Simulation summary

C14H18BrF2NO3 (space group P21)
functional: r2SCAN+rVV10
field gradient Vzz (N): -8.83 ×10²¹ V/m²
field gradient's asymmetry (N): 0.27
quadrupole coupling size (N): 4.36 MHz
highest NQR line (N): 3.57 MHz
field gradient Vzz (Br): 77.1 ×10²¹ V/m²
field gradient's asymmetry (Br): 0.10